Calculations on a surface Mg atom (bonded to 5 O, and to O of the adsorbate; 0.1 Å above the adsorbate-free surface's top heavy atom) beside intact adsorbed hexafluoroacetylacetone (enol) on clean MgO(100) (coverage 0.71 per nm²) with HSE06 ΔSCF on r²SCAN+rVV10 geometries (remark: its lab check passed, but had no case like this; at best metastable, as a reacted form is lower; a bond of the surface opens) yield an E_B(Mg 2p3/2) − E_B(substrate Mg 2p3/2) of 0.67 eV.